Computed values

V2AlC (vanadium aluminum carbide) (space group P6_3/mmc), vacancy-assisted chromium migration, substituting for Al, as a complex with a vacant Al site / RPBE on r2SCAN geometries / μ(Cr) at the transition state: 2.60 μB
ZrC (space group Fm-3m), Cr migration by the vacancy mechanism, on Zr's site, paired with a vacancy of Zr / RPBE on r2SCAN geometries / μ(Cr) at the transition state: 1.33 μB
Re (space group P6_3/mmc), vacancy-assisted chromium migration, substituting for Re, as a complex with a vacant Re site / PBEsol on r2SCAN geometries / μ(Cr) at the transition state: 0 μB
Ti2N (titanium nitride) (space group P4_2/mnm), chromium-on-titanium substitution / r²SCAN / magnetic moment on the Cr atom: 2.19 μB / V_rel: -2.7 Å³ / closest Cr-N contact: 2.01 Å
HfB2 (space group P6/mmm), added Cr atom, having taken the site of one B, which it pushed off / r²SCAN / magnetic moment on the Cr atom: 2.04 μB / V_rel: 25.9 Å³ / closest Cr-B contact: 1.95 Å